DFT results

* Al<sub>2</sub>O<sub>3</sub> (amorphous, clean surface), etch step (*Br)(*O)(*OH)2AlBr2 → the surface without it + AlBr3(g) (AlBr3 leaving; once the site has reacted with 3 HBr), at the Al that starts bonded to O at 1.86, O at 1.92, O at 1.96, Br at 2.42, Br at 2.60 and Br at 2.65 Å, whose 1.92 Å bond breaks, whose 1.86 Å bond breaks, whose 1.96 Å bond breaks, 1.11 nm² cell: r2SCAN+rVV10 (remark: one patch of a glass that a learned potential made) ZPE correction to the reaction energy, separated products -0.05 eV
* amorphous Si<sub>2</sub>N<sub>2</sub>O with 1.7 × 10¹⁴ NH<sub>2</sub>/cm², 3.4 × 10¹⁴ OH/cm² and 3.4 × 10¹⁴ NH/cm², etch step (*O)Si(OH)3 + H2O(g) → *OH + Si(OH)4(g) (H2O breaking the last Si-O back bond, with a neighbouring group of the surface as the proton's relay; once the site has reacted with 2 H2O), Si site with initial Si-O bond lengths of 1.62, 1.63, 1.63 and 1.68 Å, cleavage of the 1.68 Å bond, 1.18 nm² surface cell: r2SCAN+rVV10 (remark: its edge-sharing tetrahedra may be unusually reactive; one patch of a glass that a learned potential made; one site of one small amorphous model; the product has a lower form; the surface is metastable, as it has a lower form) change in zero-point energy from isolated reactants to isolated products -0.05 eV
* Si(100)-(2×1), with one F on each dimer atom, etch step F(g) → F (on its neighbour Si), with the surface's Si-Si parted (the first reaction of F• near the Si-Si back bond of (*Ge)(*Si)SiF2; once the site has reacted with 1 F2; Ge in place of one of the site's Si neighbours), 1.18 nm² cell: r2SCAN+rVV10 zero-point energy correction to the reaction energy, from separated reactants to product 0.04 eV
* unpassivated InAs(110) surface, etch step (*As)(*AsH)(*F)InF2 → the surface without it + InF3(g) (InF3 leaving; once the site has reacted with 3 HF), in-plane supercell area: 1.57 nm2: r2SCAN+rVV10 ZPE correction to ΔE<sub>r</sub> to the separated products -0.03 eV